First-principles data

Within SG4, a neutral Ti-on-Si antisite (next to 4 Mo, 2 Si and 4 Ti) in Ti2Mo4Si5 (C2/c) (44-atom cell, from the pure elements) (remark: doubtful: it includes the strain energy of another functional's geometry) is found to have a formation energy of 2.0 eV.
A neutral O vacancy defect (site 5 of 5) in MgCdZn3O5 (Cm) (30 atoms per supercell, pure elements as reference) was studied in PBEsol, where its formation energy equals 3.1 eV.
Within PBEsol, a neutral Cr vacancy defect in Cu2Cr3AsS8 (R-3m) (28 atoms per supercell, pure elements as reference) is found to have a formation energy of 3.8 eV.
Within LDA, a neutral Ge vacancy defect in Mg2RhAl4Ge2 (C2/m) (36 atoms per supercell, pure elements as reference) (remark: doubtful: it includes the strain energy of another functional's geometry) is found to have a formation energy of 1.8 eV.
Neutral antisite Cu on the In sublattice in Cu4InSb (F-43m) (24 atoms per supercell, pure elements as reference) was studied in r2SCAN+rVV10+SOC (remark: doubtful), where its formation energy equals 0.1 eV.
A neutral Ru vacancy defect (site 2 of 2) in Ru2Ni3CuAl6 (P4mm) (48 atoms per supercell, pure elements as reference) was studied in r²SCAN, where its formation energy equals 1.5 eV.
A neutral In-on-Sc antisite (site 2 of 3) in Y2Sc3InN6 (Pm) (24-atom cell, from the pure elements) was studied in PET-OMat-S (machine-learned potential), where its formation energy equals 4.4 eV.
Within PBEsol, neutral antisite As on the Sb sublattice in Zr3Ni4Sb2As2 (Fmm2) (33 atoms per supercell, pure elements as reference) is found to have a formation energy of -0.3 eV.
Within PBEsol, neutral antisite Pd on the As sublattice (8-fold site) in Pd2As (Cc) (36-atom supercell, As-rich conditions) is found to have a formation energy of 2.3 eV.
A neutral H interstitial in Ge7Si7C2 (Cm) (32 atoms per supercell, pure elements as reference) was studied in rSCAN (remark: doubtful: it includes the strain energy of another functional's geometry), where its formation energy equals 0.2 eV.
Within r²SCAN, a neutral Cr-on-Ti antisite in Cu2Ti3CrS8 (R-3m) (28-atom cell, from the pure elements) (remark: not the ground state) is found to have a formation energy of 1.4 eV.
Within PBEsol, a neutral O interstitial in HfNb2B4 (Immm) (35 atoms per supercell, pure elements as reference) is found to have a formation energy of 0.0 eV.
Within MACE-MPA-0 (machine-learned potential), a neutral B interstitial in CuIn (P63/mmc) (24-atom supercell, Cu-rich conditions) is found to have a formation energy of 1.5 eV.
Within PBEsol, a neutral Mg vacancy defect in MgPtAu6 (C2/m) (32 atoms per supercell, pure elements as reference) is found to have a formation energy of 2.8 eV.
Within HSE06, a neutral S vacancy defect (next to 1 Mg and 3 Y) in Mg2Y3CrS8 (R-3m) (28 atoms per supercell, pure elements as reference) (remark: doubtful: it includes the strain energy of another functional's geometry) is found to have a formation energy of 4.4 eV.
Within r²SCAN, a neutral As-on-In antisite (site 3 of 6) in In6GaNAs6 (P1) (42-atom cell, from the pure elements) (remark: doubtful: it includes the strain energy of another functional's geometry) is found to have a formation energy of 1.9 eV.